DFT results

| Formula | Space group | Case | Method | Lowest optical phonon frequency at Γ (imaginary shown as negative) [cm^-1] |
|---|---|---|---|---|
| AlInO3 | Pm-3m | - | PBE | -298.8 |
| Si5GeP8 | Cc | - | PET-MAD-S 1.6 (machine-learned potential) | 63.90 |
| Cd2AsBr | R3m | on the lattice of Cd2AsI | PBE+D3(BJ) | 31.47 |
| CrCuS2 | R3m | +1% biaxial strain in the (0001) plane | PBEsol | 85.62 |